Computed values

Formula & Case & Method & Remark & Initial-state contribution to the O 1s binding energy shift from the average over O atoms in the defect-free film [eV] & Initial-state oxygen 1s core-electron binding energy minus that of the same atom without the defect [eV] \\
\hline
a-InGaZnO4 obtained at a quenching rate of 3 K ps⁻¹ & O atom (bonded to 1 In and 2 Ga; 3.38 Å from the defect) at an O vacancy holding one H (charge -1; as H on metal; the missing O was bonded to 1 In, 1 Ga and 2 Zn; nearest metals Ga at 1.7 Å, Zn at 1.9 Å, In at 2.4 Å, Zn at 2.5 Å and Ga at 3.5 Å) & DFT (r2SCAN) & not checked against measurements; a learned potential made the glass; it may ionize in a larger cell; metals trap two of the electrons, and in HSE06 such forms are almost never as stable as charge +1; without the cell's charged background, about 0.2 eV higher per unit of positive charge; with the core hole its sign may differ & 0.01 & -0.05 \\
amorphous In-Ga-Zn oxide (In:Ga:Zn = 4:2:3) & O atom (bonded to 3 In and 1 Zn; 3.27 Å from the defect) at an O vacancy holding one H (charge -1; as H on metal; the missing O was bonded to 1 In, 1 Ga and 2 Zn; nearest metals In at 1.4 Å, In at 2.1 Å, In at 2.1 Å, Zn at 3.0 Å and Ga at 3.4 Å) & DFT (r2SCAN) & not checked against measurements; a learned potential made the glass; metals trap two of the electrons, and in HSE06 such forms are almost never as stable as charge +1; without the cell's charged background, about 0.2 eV higher per unit of positive charge; with the core hole its sign may differ & 0.06 & -0.26 \\
amorphous In-Ga oxide (In:Ga = 1:1) & O atom (bonded to 4 In and 1 Ga; 3.11 Å from the defect) at an O vacancy holding one H (charge -1; as H on metal; the missing O was bonded to 4 In; nearest metals In at 2.1 Å, In at 2.3 Å, In at 2.3 Å, In at 2.6 Å and Ga at 3.1 Å) & DFT (r2SCAN) & not checked against measurements; a learned potential made the glass; it may ionize in a larger cell; metals trap two of the electrons, and in HSE06 such forms are almost never as stable as charge +1; without the cell's charged background, about 0.2 eV higher per unit of positive charge; with the core hole its sign may differ & -0.42 & -0.10 \\
amorphous In-Ga-Zn oxide (In:Ga:Zn = 1:3:6) & O atom (bonded to 1 In, 1 Ga and 2 Zn; 2.81 Å from the defect) at an O vacancy (charge +2; the missing O was bonded to 1 In and 3 Zn; nearest metals Zn at 2.2 Å, In at 2.4 Å, Zn at 2.8 Å, Ga at 3.0 Å and Zn at 3.0 Å) & DFT (r2SCAN) & not checked against measurements; a learned potential made the glass; without the cell's charged background, about 0.2 eV higher per unit of positive charge; with the core hole its sign may differ & 0.04 & 0.23 \\
indium zinc oxide (amorphous, 1 In per 1 Zn) & O atom (bonded to 2 In and 2 Zn; 2.68 Å from the defect) at an O vacancy (charge +2; the missing O was bonded to 1 In and 3 Zn; nearest metals Zn at 2.3 Å, Zn at 2.3 Å, Zn at 2.5 Å, In at 2.5 Å and Zn at 3.0 Å) & DFT (r2SCAN) & not checked against measurements; a learned potential made the glass; without the cell's charged background, about 0.2 eV higher per unit of positive charge; with the core hole its sign may differ & 0.80 & 0.85 \\
indium zinc oxide (amorphous, 1 In per 3 Zn) & O atom (neighbours Zn at 1.97 Å (which has 4 O), Zn at 2.01 Å (4 O), Zn at 2.01 Å (4 O), Zn at 2.07 Å (4 O); 2.76 Å from the defect) at interstitial H (charge -1; as H on metal; nearest metals Zn at 1.6 Å, Zn at 1.9 Å, In at 2.7 Å, Zn at 2.9 Å and Zn at 2.9 Å) & DFT (r2SCAN) & not checked against measurements; a learned potential made the glass; usually not the lowest form at this charge; includes a lasting rearrangement of the glass; without the cell's charged background, about 0.2 eV higher per unit of positive charge; with the core hole its sign may differ & -0.40 & -0.51 \\
amorphous indium gallium zinc oxide with an atomic ratio of In:Ga:Zn = 2:1:1 & O atom (bonded to 3 In; 3.71 Å from the defect) at interstitial H (charge +1; as a hydroxyl; nearest metals Ga at 2.5 Å, Zn at 2.6 Å, In at 2.7 Å, Zn at 2.8 Å and In at 3.0 Å) & DFT (r2SCAN) & not checked against measurements; a learned potential made the glass; includes a lasting rearrangement of the glass; without the cell's charged background, about 0.2 eV higher per unit of positive charge; with the core hole its sign may differ & -0.10 & 0.05 \\
amorphous In-Ga-Zn oxide (In:Ga:Zn = 3:1:2) & O atom (bonded to 2 In and 1 Ga; 2.82 Å from the defect) at interstitial H (charge -1; as a hydroxyl; nearest metals Zn at 2.4 Å, Zn at 2.4 Å, In at 2.6 Å, In at 2.7 Å and In at 2.9 Å) & DFT (r2SCAN) & not checked against measurements; a learned potential made the glass; the structure isn't a minimum in HSE06; it may ionize in a larger cell; metals trap two of the electrons, and in HSE06 such forms are almost never as stable as charge +1; includes a lasting rearrangement of the glass; without the cell's charged background, about 0.2 eV higher per unit of positive charge; with the core hole its sign may differ & -0.41 & -0.03 \\